clean (110) facet of W, AlCl3 adsorbed on a full inhibitor layer of aniline (bound by aniline → C6H6N* + ½ H2; 2.0 per nm²), less one molecule per cell,, lateral cell area: 1.48 nm² | transition-state theory on r²SCAN+rVV10 (remark: not checked against measurements; with estimated vibrations) | Arrhenius activation energy of molecular desorption (250 °C): 2.99 eV | log10 of the prefactor of molecular desorption in s⁻¹ (250 °C): 16.7 | log10 of the rate constant of molecular desorption in s⁻¹ (150 °C): -19.0 | log10 of the rate constant of molecular desorption in s⁻¹ (250 °C): -12.1 | log10 of the rate constant of molecular desorption in s⁻¹ (350 °C): -7.5
amorphous SiO2 with 4.1 OH per nm², bis(2,4-dimethylpentadienyl)ruthenium adsorbed, 1.45 nm² cell | transition-state theory on optB88-vdW//r²SCAN+rVV10 (remark: not checked against measurements; one patch of a glass that a learned potential made; the slab has a lower form) | Arrhenius activation energy of molecular desorption (250 °C): 1.37 eV | log10 of the rate constant of molecular desorption in s⁻¹ (150 °C): 1.6 | log10 of the rate constant of molecular desorption in s⁻¹ (250 °C): 4.7 | log10 of the rate constant of molecular desorption in s⁻¹ (350 °C): 6.8 | log10 of the rate constant of molecular desorption in s⁻¹ (450 °C): 8.4
amorphous Si3N4 with 4.3 NH2 and 4.3 NH per nm², MoCl5 adsorbed on a full inhibitor layer of CF3C2H4SH (bound by CF3C2H4SH + NH2* → C3H4SF3* + NH3; 3.4 per nm²), less one molecule per cell,, 1.16 nm² cell | transition-state theory on optB88-vdW//r²SCAN+rVV10 (remark: not checked against measurements; one patch of a glass that a learned potential made; the reference layer relaxed to a lower form; the slab has a lower form; with estimated vibrations) | Arrhenius activation energy of molecular desorption (400 °C): 1.15 eV | log10 of the rate constant of molecular desorption in s⁻¹ (250 °C): 7.2 | log10 of the rate constant of molecular desorption in s⁻¹ (400 °C): 9.7 | log10 of the rate constant of molecular desorption in s⁻¹ (550 °C): 11.2
amorphous Al₂O₃ with 7.2 OH per 100 Å² of surface, Mo(C6H6)2 adsorbed on a full inhibitor layer of aniline (bound by aniline + OH* → C6H6N* + H2O; 4.5 per nm²), lateral cell area: 1.11 nm² | transition-state theory on optB88-vdW//r²SCAN+rVV10 (remark: not checked against measurements; a structure isn't fully relaxed; one patch of a glass that a learned potential made; the slab has a lower form; with estimated vibrations) | Arrhenius activation energy of molecular desorption (250 °C): 0.61 eV | log10 of the rate constant of molecular desorption in s⁻¹ (150 °C): 9.1 | log10 of the rate constant of molecular desorption in s⁻¹ (250 °C): 10.6 | log10 of the rate constant of molecular desorption in s⁻¹ (350 °C): 11.5
bare Ru(0001), TiBr4 adsorbed, 1.01 nm² cell | transition-state theory on rev-vdW-DF2//r²SCAN+rVV10 (remark: this method missed its lab check on desorption; the adsorbed molecule has a nearly broken bond) | Arrhenius activation energy of molecular desorption (250 °C): 3.70 eV | log10 of the rate constant of molecular desorption in s⁻¹ (150 °C): -26.9 | log10 of the rate constant of molecular desorption in s⁻¹ (250 °C): -18.4 | log10 of the rate constant of molecular desorption in s⁻¹ (350 °C): -12.7 | log10 of the rate constant of molecular desorption in s⁻¹ (450 °C): -8.6
clean (110) facet of Mo, tricarbonyl(2,3-dimethylbutadiene)ruthenium adsorbed, lateral cell area: 1.12 nm² | transition-state theory on rev-vdW-DF2//r²SCAN+rVV10 (remark: this method missed its lab check on desorption) | Arrhenius activation energy of molecular desorption (250 °C): 5.10 eV | log10 of the rate constant of molecular desorption in s⁻¹ (150 °C): -39.2 | log10 of the rate constant of molecular desorption in s⁻¹ (250 °C): -27.6 | log10 of the rate constant of molecular desorption in s⁻¹ (350 °C): -19.7 | log10 of the rate constant of molecular desorption in s⁻¹ (450 °C): -14.1
amorphous HfO₂ with 6.7 OH per 100 Å² of surface, tetrakis(dimethylamido)hafnium adsorbed on a full inhibitor layer of 1,2,4-triazole (bound by triazole + OH* → C2H2N3* + H2O; 4.2 per nm²), lateral cell area: 1.19 nm² | transition-state theory on ωB97M-V//r²SCAN+rVV10 (remark: not checked against measurements; one patch of a glass that a learned potential made; with estimated vibrations) | Arrhenius activation energy of molecular desorption (250 °C): 1.42 eV | log10 of the rate constant of molecular desorption in s⁻¹ (150 °C): 5.1 | log10 of the rate constant of molecular desorption in s⁻¹ (250 °C): 8.4 | log10 of the rate constant of molecular desorption in s⁻¹ (350 °C): 10.5